When orthorhombic Mo₂NbS₈W in Pmm2 is calculated with GFN1-xTB (tight binding), the B_0 is 55 GPa.
We ran r2SCAN on L12 Tl₃Y and found that its B_0 is 56 GPa.
When rhombohedral ordered Cs₀.₅Na₀.₅PbF₃ in R3 is calculated with SevenNet-0 (machine-learned potential), the B_0 is 31 GPa.
We ran PBEsol on L12 Ir₃Sc and found that its B_0 is 274 GPa.